Simulation summary

1. clean (110) surface of molybdenum, reaction Hthd → C11H19O2* + H* (by C-H scission; Hthd = 2,2,6,6-tetramethyl-3,5-heptanedione (enol)), 1.54 nm² supercell: rev-vdW-DF2//r2SCAN+rVV10 (remark: not checked against measurements) reaction energy from the separated reactants to the adsorbed products, with the surface annealed -2.94 eV
2. a free-standing (100) film of 8 cation layers cut from tetragonal (P42/nmc) HfO2, indexed on a 3.6 × 3.6 × 5.2 Å cell, 1×2 cell, bare: r2SCAN+rVV10 (remark: not checked against measurements; it may have no barrier to the lower form; only metastable) surface stress σ_s parallel to the 5.16 Å side of the cell (+ tensile, − compressive) 0.07 N/m, surface stress τ transverse to the 5.16 Å unit-cell edge (τ > 0 tensile) 9.16 N/m, magnitude of the surface shear stress along the 5.16 Å cell edge 0.03 N/m
3. amorphous InGaZnO4 quenched at 270 K/ps, O atom (bonded to 1 In, 1 Ga and 1 Zn; to 2 In and 1 Ga without the defect; 2.52 Å from the defect) at an O vacancy (charge +2; the missing O was bonded to 1 In and 3 Zn; nearest metals Zn at 1.9 Å, Zn at 2.1 Å, In at 2.6 Å, Zn at 2.9 Å and Ga at 3.3 Å): DFT-r2SCAN (remark: not checked against measurements; a learned potential made the glass; includes a lasting rearrangement of the glass; without the cell's charged background, about 0.2 eV higher per unit of positive charge; with the core hole its sign may differ) initial-state chemical shift of the O 1s binding energy from its mean in the defect-free film -0.04 eV, initial-state ΔBE(O 1s) vs. the same atom without the defect -0.26 eV
4. (100) face of silicon, 2×1 reconstructed and covered with one hydrogen per dimer atom, after gaining 2.5 HCl units per square nanometer, recoil ejection of H from the surface, hydrogen at a depth of 0.32 Å from the slab's highest atom, attached through 1 H–Si bond, recoiling perpendicularly outward, 0 K, 1.18 nm² cell: PBEsol on r2SCAN geometries (remark: the same calculation in r2SCAN missed its lab check on differences between elements' cohesive energies) neutral H removal energy at frozen geometry 3.70 eV
5. α-quartz SiO2 (space group P3221), Zr on Si's site next to interstitial Na, charge +1: DFT-r2SCAN (remark: such values missed their lab check) O 1s initial-state CLS (binding-energy scale, perfect-crystal reference) of one atom at a distance of 1.4 Å from the defect centre 0.79 eV, O 1s initial-state CLS (binding-energy scale, perfect-crystal reference) of one atom at a distance of 1.5 Å from the defect centre 0.80 eV, Si 2p initial-state CLS (binding-energy scale, perfect-crystal reference) of one atom at a distance of 2.8 Å from the defect centre 0.71 eV, O 1s initial-state CLS (binding-energy scale, perfect-crystal reference) of one atom at a distance of 2.9 Å from the defect centre 0.44 eV, O 1s initial-state CLS (binding-energy scale, perfect-crystal reference) of one atom at a distance of 3.1 Å from the defect centre 0.44 eV, O 1s initial-state CLS (binding-energy scale, perfect-crystal reference) of one atom at a distance of 3.3 Å from the defect centre 1.04 eV
6. SiCl4 on Ru(0001) precovered with 0.25 ML O in hcp sites, (2×2) cell, molecularly adsorbed at 0.99 per nm²: r2SCAN+rVV10 (remark: at best metastable, as a reacted form is lower in r2SCAN+rVV10) E_def,surf 0.02 eV, ΔE_def of the adsorbate 0.05 eV, adsorbate-surface interaction energy E_int at the adsorbed geometry -0.86 eV, nonlocal vdW term of the adsorption energy -0.49 eV, ΔZPE_ads 0.01 eV, highest normal-mode wavenumber of the adsorbate in the harmonic approximation 623 cm^-1
7. the reaction CH3C(O)CHC(CH2)O* → CH2C(O)CHC(CH2)O* + H* on Si-terminated PtSi(011) (axes b < a < c): harmonic transition-state theory on r2SCAN+rVV10//rev-vdW-DF2 (remark: the same calculation in rev-vdW-DF2 missed its lab check on barriers; the barrier may be too low, as DFT didn't follow the whole path) log10(k_1/s⁻¹), forward step, T = 200 °C 6.2, log10(k_1/s⁻¹), forward step, T = 300 °C 7.3, log10(k_1/s⁻¹), forward step, T = 400 °C 8.0, log₁₀(k_−1/s⁻¹), reverse step, per site with θ = 1 for each reacting adsorbate, T = 300 °C 3.3
8. isolated Ru adatom on Cu(100) covered with 0.25 ML of C: RPBE (remark: not checked against measurements; the adatom is metastable, as it's lower once it enters or rearranges the surface; the added element's arrangement is assumed) lowest hopping diffusion barrier 0.366 eV
9. amorphous Al2O3 surface with an OH density of 7.2 nm⁻², reaction [C6H13S]* + MoCl5 → Cl* + [C6H13S]MoCl4 at a full inhibitor layer of hexanethiol (bound by HexSH + OH* → C6H13S* + H2O; 4.5 per nm²), less one molecule per cell,, surface cell area 1.11 nm², p = 10 Pa: transition-state theory on optB88-vdW//r2SCAN+rVV10 (remark: not checked against measurements; a higher saddle may lie on the way; from a constrained structure, not a true saddle; one patch of a glass that a learned potential made; the products lie above the transition state; the slab has a lower form; the top may be a constrained point on the way into the layer; with estimated vibrations) Arrhenius activation energy for reaction from the adsorbed state (400 °C) 0.16 eV, log10 of the first-order rate constant for reaction of the adsorbed species, in s⁻¹, at 400 °C 9.2, base-10 logarithm of the reactive sticking coefficient, 400 °C -0.7
10. zinc-blende InP (space group F-43m), interstitial O: r2SCAN+rVV10 Bader charge of the O atom in charge state 0 -1.47 e
11. a-Al2O3-coated a-InGaZn4O7, Zn atom (bonded to 3 O at 1.95 to 2.07 Å; 2.0 Å from the defect's centre; 1.1 Å into the amorphous InGaZn4O7 from the interface) at N on O's site with added H (charge 0; 1.7 Å into the amorphous InGaZn4O7 from the interface) in a stack: r2SCAN ΔSCF on HSE06 geometries (remark: atoms' shifts narrowly missed their lab check; one small model of the interface; a lower structure may be missing) Zn 2p binding energy shift relative to the average inside the defect-free amorphous InGaZn4O7 0.26 eV
12. Ca/Ti co-substituted wurtzite AlN with cation-site fractions of 16.7% Ca and 16.7% Ti, zero stress, one Al32Ca8Ti8N48 special quasirandom structure (SQS): r2SCAN+rVV10 (remark: this method missed its lab check) ε∞ (E ⊥ c) 5.17, electronic contribution-only relative permittivity ε_∞,33, 3 ∥ c 5.36
13. 4H-SiC (space group P63mc), C on Si's site next to a vacancy of Si, 4H polytype, charge -2, spin 1, on the hexagonal site of Si and the quasi-cubic site of Si, about C1 symmetry, nucleus: Si with 4 C at 1.82 to 1.91 Å, 3.78 Å from the atom with the most spin: DFT-HSE06 (remark: the isotropic part lacks core polarization) ²⁹Si A-tensor principal component of least magnitude 14.2 MHz, ²⁹Si principal hyperfine coupling constant (intermediate in magnitude) 14.9 MHz, ²⁹Si principal hyperfine coupling constant of largest magnitude 15.6 MHz